Task: estimate the a mean-field microkinetic model on rev-vdW-DF2 (worse than guessing on published processes) result for thermal ALD of TiSi2 on Si-terminated C54-TiSi2(111) from Ti(N(CH3)2)2Cl2, then SiCl4, then H2 (doses: 10 Pa for 2 s then 100 Pa for 10 s then 100 Pa for 10 s, with 5 s purges) (remark: this model missed its lab check; growth from the precursor alone may be false; the model has no sink for the precursor's carbon, so any that stays limits growth; saturation is unsure, as dense layers rebuild the surface; no growth of TiSi2, with solid TiN favoured; that may be false, as this functional puts deposition too far uphill).
Answer: net growth per cycle (GPC) of Si at 100 °C 0.00 atoms/nm² and net growth per cycle (GPC) of Ti at 100 °C 0.00 atoms/nm²

Task: estimate the a mean-field microkinetic model on r²SCAN+rVV10//rev-vdW-DF2 (worse than guessing on published processes) result for the Ta(N(CH3)2)5/purge/SiHCl3/purge/H2/purge thermal ALD process for TaSi2 on TaSi2(10-12) (Si termination) (doses: 10 Pa for 2 s then 100 Pa for 10 s then 100 Pa for 10 s, with 5 s purges) (remark: this model missed its lab check; the model has no sink for the precursor's carbon, so any that stays limits growth; saturation is unsure, as dense layers rebuild the surface; no growth of TaSi2, with solid Si3N4 favoured; that may be false, as this functional puts deposition too far uphill; not yet steady).
Answer: net growth per cycle (GPC) of Si at 200 °C -0.094 atoms/nm² and net growth per cycle (GPC) of Ta at 200 °C 0.00 atoms/nm²

Q: What does a mean-field microkinetic model on rev-vdW-DF2 (worse than guessing on published processes) give for thermal ALD of WSi2 on Si-terminated tetragonal WSi2(112) using W(C6H6)2, SiH4 and H2 in sequence (doses: 10 Pa for 2 s then 100 Pa for 10 s then 100 Pa for 10 s, with 5 s purges) (remark: this model missed its lab check; the model has no sink for the precursor's carbon, so any that stays limits growth; saturation is unsure, as dense layers rebuild the surface; no growth of WSi2; that may be false, as this functional puts deposition too far uphill; the lack of growth may be false, as a ligand can't leave in the model)?
A: The net growth per cycle (GPC) of Si at 100 °C is 0.00 atoms/nm² and the net growth per cycle (GPC) of W at 100 °C is 0.00 atoms/nm².

Task: estimate the a mean-field microkinetic model on rev-vdW-DF2 (worse than guessing on published processes) result for thermal ALD of TiSi on Si-terminated TiSi(210) (axes b < c < a) from TiBr4, then SiH4, then H2 (doses: 10 Pa for 2 s then 100 Pa for 10 s then 100 Pa for 10 s, with 5 s purges) (remark: this model missed its lab check; some by-products' volatility is assumed; no growth of TiSi; that may be false, as this functional puts deposition too far uphill).
Answer: net growth per cycle (GPC) of Si at 100 °C 0.00 atoms/nm², net growth per cycle (GPC) of Ti at 100 °C 0.00 atoms/nm², net growth per cycle (GPC) of Si at 200 °C 0.00 atoms/nm², net growth per cycle (GPC) of Ti at 200 °C 0.00 atoms/nm², net growth per cycle (GPC) of Si at 300 °C 0.00 atoms/nm² and net growth per cycle (GPC) of Ti at 300 °C 0.00 atoms/nm²